First-principles data

The (10-5) surface of Mn2MoF7 (P21) was studied in r2SCAN+U, where its surface energy equals 0.6 J/m². Within r2SCAN, TaRhZn (P4/nmm, #129) is found to have an energy of formation of -0.5 eV per atom. AuGeSe$_{3}$ (P4/nmm, #129) was studied in r2SCAN+rVV10, where its volume equals 21 Å³ per atom. Hf$_{2}$TaWTc$_{3}$Zn (P4mm, #99) was studied in a learned potential, on a structure that the potential relaxed and DFT didn't, where its volume by a learned potential, on a structure that it relaxed and DFT didn't equals 16.43 Å³ per atom, its formation energy by a learned potential, on a structure that it relaxed and DFT didn't equals -0.326 eV per atom and its energy above rivals by a learned potential, on a structure that it relaxed and DFT didn't equals 67 meV per atom. Within r2SCAN+U, BaV$_{6}$O$_{16}$ (Cm, #8) is found to have a density of 2.80 g/cm³ and an energy above competing phases of 36 meV/atom. NbRuS$_{4}$ (C2/m, #12) was studied in r2SCAN, where its density equals 4.46 g/cm³, its energy above competing phases equals 56 meV/atom and its cohesive energy equals 4.99 eV/atom. the TaReOsAl (2 1 1) surface (F$\bar{4}$3m, #216) was studied in r2SCAN, where its surface energy equals 3.2 J/m². ZrV$_{2}$O$_{6}$ (I4/mmm, #139) was studied in r2SCAN+U, where its volume equals 13 Å³ per atom. Ag$_{3}$CuF$_{6}$ (P2$_{1}$/c, #14) was studied in r2SCAN, where its volume equals 13 Å³ per atom. Within r2SCAN+U, Li$_{9}$MnFe$_{6}$(PO$_{4}$)$_{8}$ (Pm, #6) is found to have an energy of formation of -2.4 eV per atom. Within r2SCAN, the Fe$_{4}$AlGeO$_{8}$ (2 1 0) surface (P2$_{1}$3, #198) is found to have a surface energy of 1.4 J/m². Within r2SCAN+DMFT on the frontier bands at 600 K with U = 2.7 eV, Li$_{2}$RhO$_{3}$ (lithium rhodate(IV)) (C2/m, #12) (u: 2.7, bands: r2scan, kelvin: 600) is found to have an instantaneous local moment along one axis by DMFT on the frontier bands of 1 μB. Fe4Al9 (P4/mmm) (double counting: fixed, kelvin: 600) was studied in r2SCAN+DMFT at 600 K with a fixed double counting, where its magnetic ions' share of the states at the poorer edge of the gap by DMFT, taken as 0 if there is no gap or a wide band sets it equals 0.00 %. Li$_{2}$Cu$_{2}$O$_{3}$ (P$\bar{1}$, #2) was studied in r2SCAN, where its net moment equals 0.0 μB per atom. Within r2SCAN, Y2TiAl (P3) (remark: the magnetic order is undecided) is found to have a largest atomic moment of 0.61 μB, a magnetisation of 0.08 T and a size of the spin polarisation at Fermi level of 30 %. Co3B2 (Pmn21) was studied in r2SCAN, where its density equals 7.95 g/cm³, its energy above competing phases equals 20 meV/atom, its cohesive energy equals 5.52 eV/atom and its states at Fermi level equals 0.33 per eV per atom. SnSi$_{6}$ (P$\bar{1}$, #2) was studied in r2SCAN, where its net moment equals 0.0 μB per atom. Within r2SCAN, TiO$_{2}$ (titanium dioxide) (C2/c, #15) is found to have a net moment of 0.0 μB per atom. LuScVFe$_{3}$ (Cmc2$_{1}$, #36) was studied in r2SCAN, where its largest atomic moment equals 2.56 μB, its magnetisation equals 0.34 T and its size of the spin polarisation at Fermi level equals 14 %. Cd3IrO6 (R-3c) was studied in r2SCAN, where its volume equals 14 Å³ per atom. Cu2Ti2O5 (Cm) was studied in r2SCAN, where its net moment equals 0.0 μB per atom. Within r2SCAN+rVV10, CdBiAs (I212121) is found to have a bulk modulus of 36 GPa. CoFe4F15 (P21/m) was studied in r2SCAN+U, where its energy of formation equals -2.5 eV per atom. TiTaFe4Sn2 (P4/mmm) was studied in r2SCAN, where its largest atomic moment equals 2.04 μB, its magnetisation equals 0.00 T and its size of the spin polarisation at Fermi level equals 0.00 %.